Calculated properties

| compound | system | method | remark | result |
|---|---|---|---|---|
| amorphous In-Ga-Zn oxide (In:Ga:Zn = 3:1:2) | Zn atom (neighbours O at 1.85, 1.94, 1.99 and 2.28 Å; nearest metal Zn at 2.78 Å; 2.86 Å from the defect) at an O vacancy (charge +2; the missing O was bonded to 1 In, 1 Ga and 2 Zn; nearest metals Zn at 2.6 Å, Zn at 2.9 Å, Ga at 3.1 Å, In at 3.1 Å and In at 3.4 Å) | r2SCAN | such values missed their lab check; a learned potential made the glass; includes a lasting rearrangement of the glass | QCC C_Q for Zn-67 39.7 MHz; electric field gradient asymmetry parameter 0.74 |
| a-In–Ga–Zn–O with cation ratio In:Ga:Zn = 1:1:4 | Zn atom (bonded to 4 O at 1.94 to 2.05 Å), sample 3, generated by quenching, no defect introduced | LAK on r2SCAN geometries | such values missed their lab check; a learned potential made the glass | QCC C_Q for Zn-67 -21.2 MHz |
| a-In–Ga–Zn–O with cation ratio In:Ga:Zn = 2:1:1 | Zn atom (bonded to 5 O at 1.98 to 2.20 Å), sample 4, generated by quenching, no defect introduced | LAK on r2SCAN geometries | such values missed their lab check; a learned potential made the glass | QCC C_Q for Zn-67 -19.8 MHz |
| underdense amorphous InGaZnO4 of density 5.53 g/cm³ | Zn atom (bonded to 4 O; 2.81 Å from the defect) at interstitial H (charge +1; as a hydroxyl; nearest metals Zn at 2.3 Å, Ga at 2.5 Å, In at 2.6 Å, Zn at 2.8 Å and In at 2.9 Å) | r2SCAN | such values missed their lab check; a learned potential made the glass | QCC C_Q for Zn-67 -11.5 MHz; electric field gradient asymmetry parameter 0.78 |
| amorphous In-Ga-Zn oxide (In:Ga:Zn = 1:3:6) | Zn atom (bonded to 4 O; 3.49 Å from the defect) at interstitial H (charge -1; as H on metal; nearest metals Zn at 1.6 Å, Zn at 1.6 Å, In at 2.7 Å, Zn at 3.1 Å and Zn at 3.2 Å) | HSE06 on r2SCAN geometries | such values missed their lab check; a learned potential made the glass; usually not the lowest form at this charge; includes a lasting rearrangement of the glass | QCC C_Q for Zn-67 -21.2 MHz |
| a-In–Ga–Zn–O with cation ratio In:Ga:Zn = 3:1:1 | Zn atom (bonded to 4 O; 2.83 Å from the defect) at an O vacancy holding two H (charge +2; as one H on metal and a hydroxyl; the missing O was bonded to 1 In and 3 Zn; nearest metals In at 2.0 Å, Zn at 2.1 Å, Zn at 2.3 Å, Zn at 2.8 Å and Zn at 3.1 Å) | r2SCAN | such values missed their lab check; a learned potential made the glass | QCC C_Q for Zn-67 22.4 MHz; electric field gradient asymmetry parameter 0.17 |
| a-Ga-Zn-O (cation ratio Ga:Zn = 1:5) | Zn atom (bonded to 4 O; 3.70 Å from the defect) at an O vacancy holding two H (charge +2; as one H on metal and a hydroxyl; the missing O was bonded to 2 Ga and 1 Zn; nearest metals Ga at 1.4 Å, Zn at 1.9 Å, Ga at 2.3 Å, Zn at 3.6 Å and Zn at 3.6 Å) | r2SCAN | such values missed their lab check; a learned potential made the glass; includes a lasting rearrangement of the glass | QCC C_Q for Zn-67 27.9 MHz; electric field gradient asymmetry parameter 0.53 |
| a-In-Zn-O (cation ratio In:Zn = 1:5) | Zn atom (bonded to 3 O; 2.44 Å from the defect) at interstitial H (charge -1; as a hydroxyl; nearest metals Zn at 2.3 Å, Zn at 2.4 Å, Zn at 2.4 Å, Zn at 2.5 Å and In at 2.8 Å) | r2SCAN | such values missed their lab check; a learned potential made the glass; it may ionize in a larger cell; metals trap two of the electrons, and in HSE06 such forms are almost never as stable as charge +1 | QCC C_Q for Zn-67 46.7 MHz; electric field gradient asymmetry parameter 0.24 |